DFT results

SOGGA gives Zn-site Ga in MgRhZn (space group I4mm, no. 107) (on 1 of 9 sublattice sites) a density of states N(E) averaged over approximately E_F ± 0.4 eV of 0.293 states/eV per atom.
LDA predicts that an isolated sheet of Zr2Sn3S7Se3 (space group Cm, no. 8) (layer number N = 1) has a cleavage energy E_cl of 0.23 J m-2.
GGA-PBEsol predicts that NiAuSn6 (space group C2/m, no. 12) has an E_f of -0.11 eV/atom.
HSE06 predicts that Te-site S (next to 6 Sn) in PbSnSeTe (space group R-3m, no. 166) (on 1 of 8 sublattice sites) (remark: doubtful: the cells may differ in a second way, such as a distortion that only some of them made, so their differences needn't come from the stated change) has a theoretical width of the largest electronic gap close to E_F of 0.530 eV and a theoretical occupied-unoccupied gap of 0.530 eV.